CaCu5-type LaNi5 [P6/mmm], +3% biaxial strain in the (11-20) plane, other dimensions held by GGA-PBEsol → spin polarization near the Fermi level -34.36 %, maximum local spin moment 0.342 μ_B, avg. in-plane stress (+ = tension) 9.071 GPa
cubic Fe-Rh-Ni compound FeRhNi2 [F-43m, No. 216] by GGA-PBEsol (remark: doubtful) → spin polarization near the Fermi level -50.40 %
tetragonal manganese gallium germanide (MnGaGe) [P4/nmm, No. 129], (100) biaxial strain, ε∥ = +1%, ε⊥ = 0 by GGA-PBE (remark: doubtful) → spin polarization near the Fermi level 2.46 %
tetragonal lanthanum scandium ruthenium oxide (La2ScRuO6) [P4/mmm, No. 123], 1.5 GPa by GGA-PBEsol (remark: doubtful) → spin polarization near the Fermi level -20.78 %, maximum local spin moment 0.488 μ_B
tetragonal Fe-Co-Ni compound Fe2CoNi [P4/mmm, No. 123] by GGA-PBE (remark: doubtful) → spin polarization near the Fermi level -75.25 %
MnPd2Ni [Pmm2], +5.4% shear strain between [100] and [010] by GGA-PBEsol (remark: doubtful) → spin polarization near the Fermi level -7.21 %
cubic Mn-Fe-Pt compound MnFePt6 [Fm-3m, No. 225], in the unit cell of MnFeNi6 by GGA-PBE → spin polarization near the Fermi level -5.35 %, Voigt–Reuss–Hill shear modulus 263.7 GPa, Young's modulus (Voigt–Reuss–Hill average) 711.8 GPa, c11 1007 GPa, c12 679.6 GPa, c44 363.4 GPa
trigonal copper cadmium tin oxide (Cu2CdSnO4) [P-3m1, No. 164], 5 GPa by GGA-PBEsol (remark: doubtful) → spin polarization near the Fermi level -43.70 %